When gaseous ZnMe(vinyl) (name: methyl(vinyl)zinc) is calculated with binary-encounter-Bethe (BEB) theory on Hartree-Fock orbitals with an ωB97M-V threshold (remark: not checked against measurements), the rate coefficient for ionization by electron impact (Maxwell–Boltzmann distribution, k_BT_e = 2 eV) is 3.4e-16 m³/s, the rate coefficient for ionization by electron impact (Maxwell–Boltzmann distribution, k_BT_e = 3 eV) is 2.5e-15 m³/s, the rate coefficient for ionization by electron impact (Maxwell–Boltzmann distribution, k_BT_e = 5 eV) is 1.5e-14 m³/s and the rate coefficient for ionization by electron impact (Maxwell–Boltzmann distribution, k_BT_e = 10 eV) is 7.7e-14 m³/s.
We ran PBEsol ΔSCF on r2SCAN+rVV10 geometries on an N atom (in C6H18HfMgN3O; bonded to 2 C and Hf; one of 2 alike) of the adsorbed product of the step Mg-O-H* + Hf(NMe2)4 → Mg-O-Hf(NMe2)3* + HNMe2 (earlier: MgCp2 binds at O-H and loses Cp as CpH, then H2O replaces the grafted group's Cp with OH, releasing CpH) on (101) face of alpha-cristobalite SiO₂ carrying 4.9 hydroxyls per square nanometre as single silanols (0.61 nm⁻² coverage) (remark: not checked against measurements; the product may have lower forms) and found that its N 1s XPS chemical shift vs. N bonded to 2 C and one Hf in gaseous tetrakis(dimethylamido)hafnium is 0.53 eV.
We ran r2SCAN+rVV10 on polar orthorhombic (Pca21) HfO₂ (single-domain (001) epitaxial film at +1% in-plane biaxial strain, 1 ∥ long axis, 3 ∥ polarization defined relative to the fluorite phase) (remark: not checked against measurements) and found that its elastic modulus C11 is 361 GPa, its elastic modulus C22 is 409 GPa, its elastic modulus C33 is 390 GPa, its elastic modulus C23 is 124 GPa, its elastic modulus C13 is 102 GPa and its elastic modulus C12 is 128 GPa.
When the reaction Si-N + HF → Si-F + H-N of one molecule with one Si-N bond in amorphous SiBCN with 8% H (modelled as Si28B24N54C8H10) (at one 1.74 Å bond picked as typical, with the attacked Si bonded to 4 N, and the leaving N to 1 B and 2 Si at angles of 116° and 121° to the bond, with the molecule beside it, before it reacts) is calculated with r2SCAN+rVV10 (remark: the glass is a bond-switching model; other bonds change too), the Bader atomic charge Q of the attacked silicon centre is 3.11 e, the Bader effective charge of the departing N atom is -2.29 e, the net Bader charge on the reacting molecule's F is -0.80 e and the Bader charge on the transferred H atom is 0.70 e.